Computed values

At the MACE-MPA-0 (machine-learned potential) level, TaNb2VO10 in P-4 (remark: doubtful) shows a shear modulus (Hill average) of 36.75 GPa, a Young's modulus (Hill average) of 94.21 GPa, an elastic constant C11 of 182.8 GPa, an elastic constant C12 of 61.92 GPa, an elastic constant C13 of 39.68 GPa and an elastic constant C33 of 73.70 GPa. At the MACE-MPA-0 (machine-learned potential) level, CoCu in I4$_1$/amd shows a shear modulus (Hill average) of 71.67 GPa, a Young's modulus (Hill average) of 187.1 GPa, an elastic constant C11 of 209.9 GPa, an elastic constant C12 of 126.8 GPa, an elastic constant C13 of 138.3 GPa and an elastic constant C33 of 214.3 GPa. According to PET-MAD-S 1.6 (machine-learned potential), Zn2SnPCl3 in P4/mmm, No. 123 has a shear modulus (Hill average) of 28.52 GPa, a Young's modulus (Hill average) of 72.84 GPa, an elastic constant C11 of 124.5 GPa, an elastic constant C12 of 36.40 GPa, an elastic constant C13 of 23.70 GPa and an elastic constant C33 of 84.70 GPa. In the lab, ZrSiO4 (zircon, I41/amd) shows a shear modulus of 109 GPa (single crystal, 298 K, isotropic average, nonmetamict) and a Young's modulus of 207 GPa (ceramic, sintered, 5-15% porosity). At the PBE level, ZrSiO4 in F-43m shows a shear modulus (Hill average) of 20.22 GPa, a Young's modulus (Hill average) of 56.94 GPa, an elastic constant C11 of 120.7 GPa, an elastic constant C12 of 93.95 GPa and an elastic constant C44 of 26.70 GPa. According to PET-OMAD-S+D3(BJ) (machine-learned potential), Cs$_2$Sn$_2$Cl$_3$I$_3$ in Pmmm has a shear modulus (Hill average) of 9.92 GPa, a Young's modulus (Hill average) of 25.81 GPa, a Poisson's ratio (Hill average) of 0.301, a longitudinal speed of sound in a polycrystal of 2.833 km/s, a transverse speed of sound in a polycrystal of 1.510 km/s and an elastic Debye temperature of 149.6 K. According to PET-OMat-S+D3(BJ) (machine-learned potential), InGaAlAs$_3$ in Cm has a shear modulus (Hill average) of 32.32 GPa and a Young's modulus (Hill average) of 82.85 GPa. According to PET-MAD-S 1.6 (machine-learned potential), GeSi3 in P3m1 has a shear modulus (Hill average) of 53.30 GPa, a Young's modulus (Hill average) of 131.9 GPa, an elastic constant C11 of 160.7 GPa, an elastic constant C12 of 53.54 GPa, an elastic constant C13 of 34.39 GPa and an elastic constant C33 of 189.1 GPa. According to MACE-MPA-0 (machine-learned potential), In$_3$GaSb$_4$ in Cm has a shear modulus (Hill average) of 19.77 GPa, a Young's modulus (Hill average) of 51.26 GPa, a Poisson's ratio (Hill average) of 0.297, a Vickers hardness (empirical estimate) of 2.985 GPa, a longitudinal speed of sound in a polycrystal of 3.548 km/s and a transverse speed of sound in a polycrystal of 1.907 km/s. At the PET-OMat-S (machine-learned potential) level, TaNbC2 in Cm shows a shear modulus (Hill average) of 170.0 GPa and a Young's modulus (Hill average) of 428.7 GPa. At the PET-MAD-S 1.6 (machine-learned potential) level, Ag$_2$InSn in Cmmm shows a shear modulus (Hill average) of 13.60 GPa, a Young's modulus (Hill average) of 37.94 GPa, a Poisson's ratio (Hill average) of 0.395, a longitudinal speed of sound in a polycrystal of 2.968 km/s, a transverse speed of sound in a polycrystal of 1.236 km/s and an elastic Debye temperature of 151.0 K. At the r2SCAN level, KLaTi$_2$O$_6$ in Fm$\bar{3}$m shows a shear modulus (Hill average) of 117.6 GPa, a Young's modulus (Hill average) of 294.2 GPa, an elastic constant C11 of 357.7 GPa, an elastic constant C12 of 116.2 GPa and an elastic constant C44 of 115.6 GPa. At the MACE-MPA-0 (machine-learned potential) level, EuPdRuAs2 in P4/nmm shows a shear modulus (Hill average) of 40.28 GPa, a Young's modulus (Hill average) of 107.3 GPa, an elastic constant C11 of 145.8 GPa, an elastic constant C12 of 84.65 GPa, an elastic constant C13 of 87.28 GPa and an elastic constant C33 of 144.0 GPa.